According to rev-vdW-DF2, an ordered monolayer of the amine C8H19N (R-NH2 → RNH2*, R = octyl) on clean α-Al2O3(1-102) surface (2.74 molecules per nm², 2 per cell) (remark: this kind of calculation missed its lab check) has a film thickness from the topmost atom of the uncoated substrate to the topmost atom of the monolayer, ignoring hydrogen of 6.7 Å. At the rev-vdW-DF2 level, an ordered monolayer of the phosphonic acid C8H19O3P (R-PO(OH)2 → RPO3H* + ½ H2, R = octyl) on unmodified aluminum (111) (4.84 molecules per nm², 1 per cell) (remark: this kind of calculation missed its lab check) shows a film thickness from the topmost atom of the uncoated substrate to the topmost atom of the monolayer, ignoring hydrogen of 11.5 Å. At the rev-vdW-DF2 level, an ordered monolayer of the carboxylic acid C19H38O2 (R-COOH → RCOO* + H*, R = octadecyl, H* on a surface anion) on clean monoclinic ZrO2(001) (2.48 molecules per nm², 2 per cell) (remark: this kind of calculation missed its lab check; includes a rearrangement of the surface) shows a film thickness from the topmost atom of the uncoated substrate to the topmost atom of the monolayer, ignoring hydrogen of 11.6 Å. According to rev-vdW-DF2, an ordered monolayer of the thiol C12H26S (R-SH → RS* + ½ H2, R = dodecyl) on unmodified rhenium (0001) (4.36 molecules per nm², 2 per cell) (remark: this kind of calculation missed its lab check) has a film thickness from the topmost atom of the uncoated substrate to the topmost atom of the monolayer, ignoring hydrogen of 13.8 Å. According to rev-vdW-DF2, an ordered monolayer of the amine C4H11N (R-NH2 → RNH2*, R = butyl) on unmodified ruthenium (10-10) (4.36 molecules per nm², 1 per cell) (remark: this kind of calculation missed its lab check) has a film thickness from the topmost atom of the uncoated substrate to the topmost atom of the monolayer, ignoring hydrogen of 5.5 Å. According to rev-vdW-DF2, an ordered monolayer of the carboxylic acid C9H18O2 (R-COOH → RCOO* + H*, R = octyl, H* on a surface anion) on bare rutile SnO2(110) (4.66 molecules per nm², 2 per cell) (remark: this kind of calculation missed its lab check; sensitive to the slab's thickness; not every molecule is bonded to the surface; protons moved, so the layer isn't quite the equation's product) has a film thickness from the topmost atom of the uncoated substrate to the topmost atom of the monolayer, ignoring hydrogen of 10.0 Å. At the rev-vdW-DF2 level, an ordered monolayer of the carboxylic acid C13H26O2 (R-COOH → RCOO* + H*, R = dodecyl, H* on a surface anion) on pristine (100) face of MgO (3.79 molecules per nm², 1 per cell) (remark: this kind of calculation missed its lab check) shows a film thickness from the topmost atom of the uncoated substrate to the topmost atom of the monolayer, ignoring hydrogen of 12.9 Å. According to rev-vdW-DF2, an ordered monolayer of the alkyne C6H10 (R-C≡CH → RCC* + ½ H2, R = butyl) on pristine (110) face of RuAl (3.19 molecules per nm², 2 per cell) (remark: this kind of calculation missed its lab check; r2SCAN+rVV10's magnetism here may be an artefact) has a film thickness from the topmost atom of the uncoated substrate to the topmost atom of the monolayer, ignoring hydrogen of 4.3 Å. According to rev-vdW-DF2, an ordered monolayer of the phosphonic acid C12H27O3P (R-PO(OH)2 → RPO3H* + ½ H2, R = dodecyl) on unmodified niobium (110) (5.21 molecules per nm², 2 per cell) (remark: this kind of calculation missed its lab check) has a film thickness from the topmost atom of the uncoated substrate to the topmost atom of the monolayer, ignoring hydrogen of 17.1 Å. At the rev-vdW-DF2 level, an ordered monolayer of the thiol C18H38S (R-SH → RS* + ½ H2, R = octadecyl) on pristine (100) face of ZrN (4.77 molecules per nm², 1 per cell) (remark: this kind of calculation missed its lab check) shows a film thickness from the topmost atom of the uncoated substrate to the topmost atom of the monolayer, ignoring hydrogen of 22.4 Å. At the rev-vdW-DF2 level, an ordered monolayer of the carboxylic acid C12H22O2 (R-COOH → RCOO* + ½ H2, R = undec-10-enyl) on unmodified gold (111) (4.58 molecules per nm², 1 per cell) (remark: this kind of calculation missed its lab check; without the herringbone reconstruction) shows a film thickness from the topmost atom of the uncoated substrate to the topmost atom of the monolayer, ignoring hydrogen of 14.1 Å. According to rev-vdW-DF2, an ordered monolayer of the alkyne C8H6 (Si-H* + R-C≡CH → Si-CH=CHR*, R = phenyl) on H/Si(110) (1 ML, on-top sites) (3.19 molecules per nm², 2 per cell) (remark: this kind of calculation missed its lab check) has a film thickness from the topmost atom of the uncoated substrate to the topmost atom of the monolayer, ignoring hydrogen of 6.0 Å. At the rev-vdW-DF2 level, an ordered monolayer of the thiol C11H24OS (R-SH → RS* + ½ H2, R = 11-hydroxyundecyl) on bare Rh(111) (4.6 molecules per nm², 2 per cell) (remark: this kind of calculation missed its lab check) shows a film thickness from the topmost atom of the uncoated substrate to the topmost atom of the monolayer, ignoring hydrogen of 13.7 Å. At the rev-vdW-DF2 level, an ordered monolayer of the phosphonic acid C12H27O3P (R-PO(OH)2 → RPO3H* + H*, R = dodecyl, H* on a surface anion) on bare tetragonal SrTiO3(001), TiO2-ended (2.2 molecules per nm², 2 per cell) (remark: this kind of calculation missed its lab check) shows a film thickness from the topmost atom of the uncoated substrate to the topmost atom of the monolayer, ignoring hydrogen of 9.1 Å. At the rev-vdW-DF2 level, an ordered monolayer of the thiol C11H22S (R-SH → RS* + ½ H2, R = undec-10-enyl) on bare Cu(100) (3.94 molecules per nm², 1 per cell) (remark: this kind of calculation missed its lab check; without the metal adatoms that real thiolates bind) shows a film thickness from the topmost atom of the uncoated substrate to the topmost atom of the monolayer, ignoring hydrogen of 11.2 Å. At the rev-vdW-DF2 level, an ordered monolayer of the alcohol C12H26O (R-OH → RO* + H*, R = dodecyl, H* on a surface anion) on bare rutile TiO2(110) (3.49 molecules per nm², 2 per cell) (remark: this kind of calculation missed its lab check; sensitive to the slab's thickness; protons moved, so the layer isn't quite the equation's product) shows a film thickness from the topmost atom of the uncoated substrate to the topmost atom of the monolayer, ignoring hydrogen of 10.1 Å.